Formula	Space group	Case	Functional	Remark	Result
Zr4CrN5	R-3m	[0001] axis strained uniaxially by +2.4%	TASK	-	net spin moment 0.23 μB/atom
LiSc2BiO6	R3	-2.25% equibiaxial strain in (0001), other strain components zero	GGA-PBEsol	-	electron band mass 0.71 m_0
ZrGeO4	P4/nbm	+1% biaxial strain in the (001) plane	r²SCAN	doubtful	direction-averaged hole mass mh (harmonic mean) 2.204 m_0
B1 YC	-	-	optB88-vdW	-	volume 16.4 A^3/atom